{"formula": "a-MgSiO3", "case": "one Kr atom, at one cell's lowest site, centred 2.23 Å from the nearest atom of the undisturbed glass, closest contact Kr to O 2.92 Å", "xc": "r2SCAN+rVV10", "remark": "not checked against measurements; a learned potential made the glass; bonds of the glass change", "E(host + dissolved gas) − E(host) − E(free gas) [eV]": 0.34, "zero-point vibrational energy (ZPVE) correction to the solution energy [eV]": 0.02}
{"formula": "trigonal W2C", "sg": "P-31m", "case": "Sb atom occupying a W lattice site, rich limits set by the pure elements or spontaneous vacancies, ignoring other compounds", "xc": "r2SCAN", "remark": "not checked against measurements", "Sb impurity formation energy in the W-rich limit, referenced to bulk Sb [eV]": 4.54, "Sb impurity formation energy in the C-rich limit, referenced to bulk Sb [eV]": 4.50}
{"formula": "a-CaMgSi2O6", "case": "one H2 molecule, at one cell's lowest site, centred 2.56 Å from the nearest atom of the undisturbed glass, closest contact H to O 2.37 Å", "xc": "PBE0-D3(BJ) on r2SCAN+rVV10 geometries", "remark": "not checked against measurements; a learned potential made the glass", "E(host + dissolved gas) − E(host) − E(free gas) [eV]": -0.06}
{"formula": "Pd2Si", "sg": "P-62m", "case": "Re on Si's site, the lowest of the inequivalent sites, rich limits set by the pure elements or spontaneous vacancies, ignoring other compounds", "xc": "PBEsol on r2SCAN geometries", "remark": "not checked against measurements", "Re impurity formation energy in the Pd-rich limit, referenced to bulk Re [eV]": 2.42, "Re impurity formation energy in the Si-rich limit, referenced to bulk Re [eV]": 4.71}
{"formula": "an extra Mo atom in amorphous SiOₓ with x = 1.75", "case": "charge 0, mean over cells' lowest sites", "xc": "r2SCAN", "remark": "not checked against measurements; the glass is a bond-switching model", "formation energy in the Mo-rich limit (bulk Mo reference) [eV]": 4.47, "solution energy referenced to the isolated Mo atom [eV]": -1.14}
{"formula": "AuAl2", "sg": "Fm-3m", "case": "Re on Al's site, rich limits set by the pure elements or spontaneous vacancies, ignoring other compounds", "xc": "PBEsol on r2SCAN geometries", "remark": "not checked against measurements; a moment differs between the k-meshes", "Re impurity formation energy in the Au-rich limit, referenced to bulk Re [eV]": 2.73, "Re impurity formation energy in the Al-rich limit, referenced to bulk Re [eV]": 3.41}
{"formula": "cubic AlRh", "sg": "Pm-3m", "case": "In atom occupying a Rh lattice site, rich limits set by the pure elements or spontaneous vacancies, ignoring other compounds", "xc": "RPBE on r2SCAN geometries", "remark": "not checked against measurements; may not be converged with the cell's size", "In impurity formation energy in the Rh-rich limit, referenced to bulk In [eV]": 4.12, "In impurity formation energy in the Al-rich limit, referenced to bulk In [eV]": 2.53}
{"formula": "Nb4N3", "sg": "I4/mmm", "case": "interstitial Sn", "xc": "r2SCAN", "remark": "not checked against measurements", "Sn defect formation energy (reference: elemental bulk Sn) [eV]": 7.57}
{"formula": "tetragonal AlTiN2", "sg": "I4_1/amd", "case": "bound S–vacancy pair, with the vacancy on the Al site,, S next to 2 N, one Ti atom moved from its own site to a site of Al, including the vacancy's formation, S taken from S2 gas, removed Al referred to the pure element", "xc": "r2SCAN+rVV10 on rescaled r2SCAN geometries", "remark": "not checked against measurements", "solution energy E_sol excluding zero-point energy [eV]": 5.37, "ZPE-corrected solution energy (ZPE from r2SCAN) [eV]": 5.42}
{"formula": "an extra Rh atom in amorphous Zn2SiO4", "case": "charge +3, Fermi level at mid-gap, mean over cells' lowest sites", "xc": "r2SCAN+rVV10 on r2SCAN geometries", "remark": "not checked against measurements; a learned potential made the glass", "formation energy in the Rh-rich limit (bulk Rh reference) [eV]": 2.17, "solution energy referenced to the isolated Rh atom [eV]": -3.62}
{"formula": "cubic ZrC", "sg": "Fm-3m", "case": "Rh atom occupying a Zr lattice site, rich limits set by the pure elements or spontaneous vacancies, ignoring other compounds", "xc": "RPBE on r2SCAN geometries", "remark": "not checked against measurements", "Rh impurity formation energy in the Zr-rich limit, referenced to bulk Rh [eV]": 3.35, "Rh impurity formation energy in the C-rich limit, referenced to bulk Rh [eV]": 2.48}
{"formula": "cubic AlMo3", "sg": "Pm-3n", "case": "Ge atom occupying a Mo lattice site", "xc": "optB86b-vdW on r2SCAN geometries", "remark": "not checked against measurements", "Ge impurity formation energy, referenced to bulk Ge and bulk Mo [eV]": 1.57}